rubidium zirconium fluoride (Rb$_{5}$Zr$_{4}$F$_{21}$) (P2$_{1}$, #4), (1 0 0)-oriented surface
functional: r²SCAN+rVV10
ionization energy: 8.10 eV

CuGe$_{3}$Ni$_{3}$Si (Pm, #6)
functional: r²SCAN+rVV10
calculated band gap E$_{g}$: 0.00 eV